* spinel MgSc<sub>2</sub>Te<sub>4</sub>: r²SCAN net magnetic moment μ 0.00 μB per atom
* Nb<sub>2</sub>TcOs (Fm-3m, No. 225), (111) face: r²SCAN surface energy per unit area 2.83 J/m²
* Zr<sub>6</sub>C<sub>5</sub> (C2/m, No. 12), isolated Cu solute atom: r²SCAN enthalpy of solution of Cu 1.77 eV, E<sub>sol</sub>(Cu) at the solubility limit 1.94 eV, Cu-induced volume change per dopant atom 9.4 Å³, enthalpy of solution at saturation relative to that from the pure element 0.16 eV
* LaGdO<sub>2</sub> (R-3m, No. 166), neutral vacant O site, oxygen-rich environment: r²SCAN formation energy E<sub>f</sub> 6.72 eV